hydroxylated monoclinic HfO2(001), with 7.6 bridging OH per nm², surface O atom (bonded to 2 Hf, and to Hf of the adsorbate; accepting an H bond from O; 0.2 Å below the adsorbate-free surface's top heavy atom) beside intact adsorbed Hf(NMe2)4, coverage 0.95 per nm² by r2SCAN+rVV10 (remark: at best metastable, as a reacted form is lower) → shortest bond length O-Hf 2.10 Å, longest bond length O-Hf 2.11 Å, bond length O-Hf (to the adsorbate) 2.17 Å, hydrogen-bond length from H to its acceptor (accepted from O) 1.72 Å